Simulation summary

Se6Ti2V (No. 12) | mBEEF | near-Fermi-level density of states (DOS, window half-width ≈ 0.2 eV) 0.374 states/eV per atom | spin polarization ratio near the Fermi energy 64.16 % | maximum local spin moment 1.667 μ_B
Ti3TaIn2 (P4/mmm) | rVV10 | near-Fermi-level density of states (DOS, window half-width ≈ 0.2 eV) 0.742 states/eV per atom
Ga2V2O7 (C2/m), (110) surface, 4.9 Å film | HSE06 (remark: doubtful: the cells may be in different spin or electronic states, so their differences needn't come from the stated change) | calculated band-gap energy 1.99 eV
Rh3Al (P4/mbm), neutral Al-on-Rh antisite (12-fold site), 32-atom cell, Al-rich | PBEsol | formation enthalpy -1.48 eV
FeCo4PtNi6 (Immm) | r2SCAN | net magnetization 1.28 Bohr magnetons per atom
Nb3B2 (P4/mbm), Cu substituting for Nb (12-fold site), 1 in 18 | LDA | near-Fermi-level density of states (DOS, window half-width ≈ 0.4 eV) 0.356 states/eV per atom
AgIn2MnS3Se (No. 8) | PBEsol+DMFT | highest long-lived on-site d-electron moment in the paramagnetic (PM) phase 4.126 μ_B | largest instantaneous d-shell magnetic moment 4.193 μ_B
Hf3InZn2, thin film exposing the (101) face, about 12 Å thick ({301} on the underlying tetragonal axes), with Cu for the outermost Zn | HSEsol | calculated band-gap energy 0.00 eV